Computed values

1. NiP (Cmc21): DFT-r2SCAN bulk modulus 173 GPa
2. Al9Pt3Y2 (C2/c): DFT-r2SCAN bulk modulus 128 GPa